Calculations on Al3PtRu2 (P4/mmm, tetragonal) with r2SCAN+SOC (remark: doubtful: it includes the strain energy of another functional's geometry) yield a formation energy per atom of -0.89 eV per atom.

Calculations on Bi2Mg2Sr (C2/m, monoclinic) with hybrid DFT (HSE06) (remark: doubtful: it includes the strain energy of another functional's geometry) yield a formation energy per atom of -0.64 eV per atom.